* germanium dioxide (P3_121), P_i diffusion, α-quartz, charge state +5: r²SCAN migration energy (Em) parallel to [0 0 1] 2.29 eV, upper-bound migration barrier for 3D percolation 2.59 eV
* KF, F migration by the vacancy mechanism, rock-salt, charge +1: RPA+ on r2SCAN's orbitals E_mig for a single NN jump of 3.76 Å 0.73 eV
* BaHfSi3O9 (P-6c2), Ba migration by the interstitial mechanism, charge: 2, path: the easiest: r2SCAN on a learned potential's paths migration energy ΔEm 2.71 eV
* boron arsenide (F-43m), Mo_i diffusion, zinc-blende, charge state 0: r²SCAN (remark: In r2SCAN the search met a form with two or more host atoms on other elements' sites, 2.7 eV under the path's top) 3D migration barrier 3.54 eV
* n = 2 Ruddlesden–Popper Sr3Ti2O7, migration of the Sr vacancy, ion charge: 2, path: the easiest: HSE06 on a learned potential's paths migration energy ΔEm 1.69 eV
* aluminum arsenide (F-43m), S_i diffusion, zinc-blende, charge state 0: HSE06 3D migration barrier 0.92 eV
* gallium nitride, Ti_i diffusion, wurtzite, charge state +3, unpaired electrons: 1: RPA+ on r2SCAN's orbitals (remark: this method missed its lab check) energy barrier for diffusion within the (0 0 1) plane 2.06 eV
* Li2TaNbO6 (lithium tantalum niobium oxide) (R3), Li_i diffusion, ion charge: 1, path: the easiest: r2SCAN on a learned potential's paths migration energy ΔEm 0.79 eV